Simulation summary

## tetragonal barium molybdate, (001) slab
DFT (r2SCAN) results
surface energy σ: 0.43 J/m^2

## Cu16Al15AsSe16S16 (C2)
r²SCANh results
calculated Eg^SOC: 1.99 eV
density: 4.23 g/cm3
decomposition energy ΔEd (compound minus competing phases): 30 meV/atom

## In5Bi2Te (Cm)
r²SCAN+rVV10 results
cell volume per atom: 29.0 Å^3/atom

## ordered TiTa0.5Nb0.5 (Fm-3m)
DFT (r2SCAN) results
largest local moment: 0.99 μB
volume magnetization μ0M: 0.00 T
modulus of the electron spin polarization P(EF): 0.00 %
energy of the lowest non-ferromagnetic order relative to the ferromagnetic state: -59 meV per magnetic atom

## calcite-type lutetium borate
derived from a search for surface states (r²SCAN) results
surface band gap as a percentage of the bulk gap at the semi-local level: 86 %

## ZnO (F-43m)
a fit to the RPA's screening (on r²SCAN's bands) results
inverse screening length μ: 1.38 Å⁻¹

## LuAgSe2 (P212121)
r²SCAN+rVV10 results
net magnetic moment μ: 0.00 Bohr magnetons per atom

## beta-NiUO4
r²SCAN+U+rVV10, without spin-orbit coupling, over all directions results
average electron effective mass: 8.05 m_0

## SrHgCd2 (Cmcm)
DFT (r2SCAN) results
cell volume per atom: 26.5 Å^3/atom

## ilmenite-type magnesium metastannate, elements: metals
r²SCANh results
formation energy E_f of the most favorable swap defect between two different elements: 0.72 eV

## Ga16Ge8OS7 (P1), without spin polarization
r²SCANh results
cell volume per atom: 21.6 Å^3/atom

## L10 CoPd, (101) slab
DFT (r2SCAN) results
E_vac − EF: 4.76 eV

## Ba2GeAs2 (P21/c)
DFT (r2SCAN) results
ΔHf: -0.95 eV/atom

## Ag3ScCl6 (R-3)
DFT (r2SCAN) results
incompressibility: 40 GPa

## Tl2ZnGeTe4 (I-42m)
r²SCAN+rVV10 results
formation energy E_f of the most favorable swap defect between two different elements: 0.44 eV

## Ca7Ag16MgTe16 (P-3m1)
HSEsol results
cell volume per atom: 26.3 Å^3/atom